Computed values

Ti₄Cu₃Hg (I4/mmm)
functional: RPA@PBEsol
remark: doubtful: it includes the strain energy of another functional's geometry
energy of mixing from TiHg and TiCu in the P4/mmm structure: 45.64 meV/atom